Pt4CuAgGa2 in Cmmm was studied in PET-OMat-S (machine-learned potential), where its Debye temperature from elastic constants equals 226.9 K.

Within r²SCAN, Pt$_3$IrSi$_2$ in P$\bar{4}$m2 is found to have a Debye temperature from elastic constants of 338.9 K.

Within BEEF-vdW, Cs2SN2 in R-3m is found to have a Debye temperature from elastic constants of 152.8 K.

Within GGA-PBEsol, BaSrPdGa in R3m is found to have a Debye temperature from elastic constants of 95.44 K.

Cd$_3$ZnTe$_4$ in Pmm2 was studied in Stillinger-Weber (force field), where its Debye temperature from elastic constants equals 193.5 K.

Within GGA-PBEsol, Na2Hf2O5 in C2/m is found to have a Debye temperature from elastic constants of 262.1 K.

Within GGA-PBEsol, LuInGa$_2$N$_4$ in P3m1 is found to have a Debye temperature from elastic constants of 383.9 K.

Within GGA-PBEsol, K$_2$HfF$_4$BrCl in Cm is found to have a Debye temperature from elastic constants of 183.2 K.